Calculated properties

hybrid DFT (HSE06) gives a Ru interstitial defect (Ru_i) in alpha-AlF3 (remark: a lower state may be missing; a further charge may be stable; this method missed its lab check) a lowest stable charge state of -2 e.
r2SCAN with HSE06 band edges gives substitutional B on the O site (BO) in C-type Y2O3 (remark: a charge may not be stable; the carriers may be the host's own; a further charge may be stable) a lowest stable charge state of -3 e.
r2SCAN with HSE06 band edges predicts that Nb on Zr's site in Pb2ZrTiO6 in R3m (remark: the carriers may be the host's own; a charge may not be stable; this method missed its lab check) has a lowest stable charge state of -1 e.
r2SCAN with HSE06 band edges gives substitutional Ba on the Zr site (BaZr) in monoclinic ZrO2 in P2_1/c (remark: a further charge may be stable) a lowest stable charge state of -2 e.